First-principles data

| compound | space group | theory | VB1–VB2 splitting [eV] |
|---|---|---|---|
| tetragonal Pb1 Sr3 Te4 | P4/mmm | r²SCAN+rVV10 | 0.46 |
| triclinic C10H13NaO9 | P-1 | r²SCAN+rVV10 | 0.00 |
| orthorhombic Cs2C3HO3N3·2H2O | Imm2 | r²SCAN | 0.00 |
| Rb4SrBr6 | R-3c | r²SCAN+rVV10 | 0.00 |
| monoclinic Bi3 Sc1 Sr3 | C2/m | r²SCAN+rVV10 | 0.20 |
| MgHgSeS | R3m | r²SCAN+rVV10 | 0.00 |
| Rb2TaOF5 | I4mm | r²SCAN | 0.00 |
| monoclinic C12H8BrFO | Cc | r²SCAN+rVV10 | 0.00 |
| K2MoOS3 | Pnma | r²SCAN+rVV10 | 0.00 |
| orthorhombic Mo2 O11 P2 | Pnma | r²SCAN | 0.00 |
| tetragonal Br5 Cs2 Cu1 | I4mm | r²SCAN+rVV10 | 0.18 |
| monoclinic C17H18O4S | P2_1 | r²SCAN+rVV10 | 0.00 |
| rhombohedral In1 Mg2 O6 Pa1 | R3 | r²SCAN | 0.34 |
| orthorhombic Ba1 Br6 K4 | Cmcm | r²SCAN+rVV10 | 0.00 |
| alpha-strontium monoaluminate | - | r²SCAN | 0.00 |
| monoclinic Bi1 Dy1 K2 S4 | P2/m | r²SCAN+rVV10 | 0.51 |
| Rb2CaZnAs2 | Ibam | r²SCAN+rVV10 | 0.17 |
| RbTlGa2Br8 | R-3 | r²SCAN+rVV10 | 0.20 |
| triclinic Cu1 Lu3 O6 | P-1 | r²SCAN | 0.35 |
| CsTlSn2F6 | Amm2 | r²SCAN+rVV10 | 0.70 |
| Na2SrThO4 | P2/m | r²SCAN | 0.32 |
| K2CdO2 | Pbcn | r²SCAN | 0.00 |
| monoclinic strontium metagermanate | P2_1/c | r²SCAN | 0.00 |
| monoclinic Cs2 S14 Sn1 | P2_1/c | r²SCAN+rVV10 | 0.00 |
| tetragonal Cl4 F6 P1 Sb1 | P4/n | r²SCAN+rVV10 | 0.00 |
| trigonal Li2 Na1 Sb2 Y1 | P-3m1 | r²SCAN | 0.37 |
| orthorhombic Se4 Sr1 Y2 | Cmcm | r²SCAN+rVV10 | 0.03 |
| LaCuSe2 | P2/m | r²SCAN+rVV10 | 0.00 |
| tetragonal Bi2 Hf3 Ni4 Sb2 | I-42m | r²SCAN | 0.32 |
| orthorhombic Cd1 Hg1 S2 | Pmn2_1 | r²SCAN+rVV10 | 0.00 |
| TmWO4Cl | P-1 | r²SCAN | 0.13 |
| TiSnO3 | I4/m | r²SCAN+rVV10 | 1.04 |